{"formula": "trigonal HfSe2(0001)/tetragonal TeO2(101) heterojunction, fit 2", "xc": "r2SCAN+rVV10 with HSE06 band edges", "valence offset (film less substrate) [eV]": 1.08, "conduction offset (film less substrate) [eV]": -2.05}
{"formula": "cubic Ge(100)/hexagonal CuAlO2(10-10)", "xc": "r2SCAN+rVV10", "work of separation [J/m²]": 0.686, "shortest distance across [Å]": 2.01, "interface dipole [eV]": 0.311}
{"formula": "trigonal Nd2O3(01-11)/trigonal La2O3(01-11)", "xc": "r2SCAN+rVV10", "work of separation [J/m²]": 2.08, "shortest distance across [Å]": 2.32, "interface dipole [eV]": 0.151}
{"formula": "Fm-3m AgBr(111) on P-421m AgYTe2(101)", "xc": "r2SCAN+rVV10", "work of separation [J/m²]": 1.15, "shortest distance across [Å]": 2.70, "interface dipole [eV]": 0.444}